Calculated properties

Q: What does HSE06 hybrid DFT give for Ga2Al4P3As3 (P-4m2)?
A: The calculated E_gap is 1.89 eV.

Task: estimate the DFT (PBEsol) result for LaYV2O8 (I-4m2) (at 6 GPa).
Answer: softest optical mode frequency at q = 0 (negative if unstable) -38.49 cm-1, average high-frequency dielectric constant 4.391, n_avg (long-wavelength limit, mean over directions) 2.095 and ne − no 0.204

Q: What does MACE-MPA-0 (machine-learned potential) give for Ca2SeH2 (P-3m1)?
A: The average volume per atom is 19.2 Å³/atom.

Task: estimate the r2SCAN meta-GGA result for ScInSnAl (Pmmm).
Answer: D_calc 5.948 g/cc, mean nearest-neighbour (NN) spacing 3.022 Å, cell parameter a 4.249 Å, b 4.297 Å, lattice constant c 4.670 Å and average distance from the Sn site to its 12 nearest neighbors 3.117 Å

Task: estimate the rVV10 result for epsilon-molybdenum trioxide (uniaxial strain ε = +1.5% along [001]) (remark: without LO-TO splitting).
Answer: highest-frequency Γ mode without LO–TO splitting 995 cm-1
As measured, unstrained MoO3 (Pnma) has a highest zone-centre phonon of 1000 cm⁻¹ (298 K, b_u Mo-O1 stretch, infrared spectroscopy).

Task: estimate the MACE-MPA-0 (machine-learned potential) result for CsKPdC2 (P3m1, no. 156) (using the RbKPdC2 cell parameters) (remark: without LO-TO splitting).
Answer: highest-frequency Γ mode without LO–TO splitting 1865 cm-1

Q: What does DFT (PBEsol) give for BeZn5Se6 (P3m1) (remark: without LO-TO splitting)?
A: The highest-frequency Γ mode without LO–TO splitting is 514 cm-1.

Q: What does r2SCAN meta-GGA give for Mg6IrRh2 (P-3m1, no. 164)?
A: The phonon-limited in-plane resistivity ρab at room temperature is 8.772 μΩ·cm, the ρph(300 K) along c is 14.66 μΩ·cm, the e-ph coupling constant is 0.205 and the mean free path le of conduction electrons at room temperature is 15.90 nm.